Computed values

Q: What does DFT-HSE06 give for tetragonal Ca2ZnCu11Ge4 (I4/mmm) (remark: doubtful)?
A: The enthalpy of mixing ΔH_mix from the P4/mmm end members CaCu6Ge2 and CaZn6Ge2 is -27.42 meV atom⁻¹.